monoclinic Sc₄SbBi₃ in P2/c, (110) slab, 10.6 Å slab by r²SCAN → surface energy σ 0.80 J/m2